compound, space group, system, functional, remark, result
N vacancy near the interface of Si3N4 on the polar faces of GaN, -, "1.4 Å into the GaN from interface 1, the Ga face, (0001), of GaN against Si3N4, total charge +1, reaction: the N vacancy + H2 → 2 H on its cations", HISS + transition-state theory with a kT/h prefactor, one path at one site in one model; not checked against measurements, "log10 k_r (s⁻¹, ZPE-corrected, T = 125 °C) -15.3; log10 k_r (s⁻¹, ZPE-corrected, T = 400 °C) -3.5"
CHNH2* → CHNH* + H* on the N-terminated ε-TaN(10-11) surface, -, -, harmonic transition-state theory on r2SCAN+rVV10//rev-vdW-DF2, the same calculation in rev-vdW-DF2 missed its lab check on barriers, "log10 of the forward rate constant in s⁻¹ at 200 °C 6.0; log10 of the forward rate constant in s⁻¹ at 300 °C 7.2; log10 of the forward rate constant in s⁻¹ at 400 °C 8.0; log10 of the site-normalized backward rate constant in s⁻¹ at unit coverages, 300 °C -6.6"
ZnTe, "F-43m, cubic", tungsten dopant on a zinc site, r2SCAN+rVV10, this charge state isn't settled, QTAIM charge of the W atom with the defect in the +1 charge state 0.83 e; QTAIM charge of the W atom with the defect in the 0 charge state 0.66 e
gas-phase reaction CH3CH2OH + Si(NH2)(OSiH3)3 → NH3 + Si(OSiH3)3(OCH2CH3), -, second reactant: a molecular model of an amino group on oxide; surface modeled: silicon oxynitride, ωB97X-D3(BJ), -, ΔS_rxn at 298 K and 1 bar -33.5 J/(mol K); zero-point energy correction to the reaction enthalpy -0.5 kJ mol⁻¹
polar orthorhombic HfO2, "Pca21, orthorhombic", "interstitial silver diffusion, path: the lowest for long-range travel along one line, charge 0", DFT-r2SCAN, a rival form or path lies close; the supercell may bias an open shell's anisotropy; not checked against measurements, migration energy E_m at ΔV/V_0 = -1.5% (hydrostatic) 1.214 eV; migration energy E_m at ΔV/V_0 = +1.5% (hydrostatic) 1.097 eV; E_m at -2% biaxial (001) in-plane strain 1.517 eV; E_m under [100] uniaxial stress at -1% strain 1.203 eV; E_m under [100] uniaxial stress at +1% strain 1.106 eV
a-InGaZnO (In:Ga:Zn = 3:1:1), -, "In atom (bonded to 5 O; to 6 O without the defect; 3.02 Å from the defect) at interstitial H (charge -1; as H on metal; nearest metals In at 1.8 Å, In at 2.2 Å, Ga at 2.9 Å, In at 3.0 Å and Zn at 3.7 Å)", DFT-r2SCAN, "such values missed their lab check, which had only other elements; a learned potential made the glass; usually not the lowest form at this charge; includes a lasting rearrangement of the glass", ¹¹⁵In quadrupolar coupling constant C_Q 210 MHz; electric-field-gradient (EFG) asymmetry η 0.20
polar orthorhombic (Pca21) Hf0.5Zr0.5O2 with Al on 3.12% of the cation sites and F on 1.56% of the anion sites, -, "stress-free, one quasi-random Zr16Hf15AlO63F cell, uniform polarization reversal through the tetragonal structure", DFT-r2SCAN, not checked against measurements, "energy difference between the reversed and initial states at fixed dopant positions 11.7 meV per formula unit; ½ΔP on switching, c-axis component 47.8 μC cm⁻²"
polar orthorhombic (Pca21) ZrO2 with Sc on 6.25% of the cation sites and compensating vacancies on 1.56% of the O sites, -, "film orientation (111), biaxial strain -1%, alloy model: one Zr30Sc2O63 SQS, domain state: single, tensor axes: 1 = long axis, 3 = P direction from the fluorite reference", r2SCAN+rVV10, not checked against measurements, "piezoelectric strain coefficient d33,f of a clamped thin film, normal to the film plane -2.24 pm/V"
wurtzite AlN, P63mc, "interstitial As, charge -1", DFT-PBEsol, -, distance between As and its nearest N neighbour 1.90 Å; distance between As and its nearest Al neighbour 2.22 Å; separation of arsenic from its 2nd nearest neighbouring aluminum atom 2.24 Å
reaction Mo(N(CH3)2)4(g) + 2 BH3(g) → Mo(s) + 2 BH2N(CH3)2(g) + 2 CH2NH(g) + 2 CH4(g), -, -, ωB97M(2) with measured sublimation enthalpies, the same calculation in ωB97M-V missed its lab check, enthalpy of reaction at 298 K -4.53 eV
Sb_Ru defect 4.2 Å beneath the CsCl-type RuSi(110) surface with mixed Ru/Si termination, -, -, BEEF-vdW on rescaled rev-vdW-DF2 geometries, the same calculation in rev-vdW-DF2 missed its lab check on pure metals, E_form(Sb_Ru) with respect to SbH3(g) − 3/2 H2(g) and solid Ru 4.19 eV
Ag, "Fm-3m, cubic", "1/2⟨110⟩ edge dislocation, 1/2⟨110⟩(111) slip system, dislocation line along ⟨112⟩, dipole array with a core–core distance of 25 Å", DFT-PBEsol, not checked against measurements, "min. ΔV_Voronoi/V_bulk at the core -2.1 %; upper limit of the per-atom Voronoi volume change with respect to the perfect crystal, core region 5.8 %; dislocation core width of the edge component, 25–75% disregistry 12.9 Å"